Computed values

Q: What does r2SCAN+rVV10 give for one Pb atom on unsupported monolayer 1H-MoS2 with a 21.8° tilt boundary of pentagon-heptagon pairs, S-S bonded (relaxed adsorption geometry)?
A: The Bader charge of Pb is 1.06 e, the shortest Pb-S distance is 2.67 Å and the shortest Pb-Mo distance is 3.36 Å.

Task: estimate the r2SCAN (VASP) result for one Pb atom in place of Si at a (4,4) stacking fault (quadruple Shockley type) on the (0001) plane of hexagonal carborundum (P63mc) (4H polytype, Zhdanov symbol read towards the Si-terminated face, charge state q = 0).
Answer: Bader charge of Pb (on the site nearest the fault plane) 1.1 e, shortest Pb-C distance (on the site nearest the fault plane) 2.149 Å, displacement of Pb off its site (on the site nearest the fault plane) 0.00 Å, Bader charge of Pb (far from the fault) 1.1 e, shortest Pb-C distance (far from the fault) 2.149 Å and displacement of Pb off its site (far from the fault) 0.01 Å

Q: What does DFT (r2SCAN) give for an extra Pb atom in amorphous Al2O3 (charge +1, mean over cells' lowest sites) (remark: a learned potential made the glass)?
A: The Bader charge of Pb is 0.76 e and the net spin moment is 1 μB.

Q: What does DFT (r2SCAN) give for an interstitial Pb in porous organosilicate glass (SiCOH) (methyl:Si ratio 2:3) (defect charge +1, ensemble average over cells) (remark: the glass is a bond-switching model)?
A: The Bader charge of Pb (at the start of migration) is 0.84 e, the net spin moment (at the start of migration) is 1 μB, the distance from Pb to its nearest atom (at the start of migration) is 2.56 Å and the strain energy of the glass (at the start of migration) is 0.50 eV.

Q: What does r2SCAN+rVV10 give for single Pb atom on freestanding h-BN monolayer with a 21.8° tilt grain boundary of pentagon-heptagon (5-7) pairs containing B-B bonds (as adsorbed, incident from above)?
A: The Bader charge of Pb is 0.19 e, the Hirshfeld moment of Pb is 1.43 μB, the net spin moment is 2 μB, the shortest Pb-N distance is 2.84 Å and the shortest Pb-B distance is 2.98 Å.